Within BLYP, Au₂SSe₃SnSr [P1, #1] (remark: doubtful: it includes the strain energy of another functional's geometry) is found to have a formation energy from the elements of -0.66 eV/atom. Within DFT-r2SCAN, a neutral v_As center (next to 6 Fe and 3 Ni) in iron nickel arsenide (FeNiAs) [P31m, #157] (27-atom supercell, referenced to the pure elements) (remark: not the ground state) is found to have a formation enthalpy of 1.16 eV.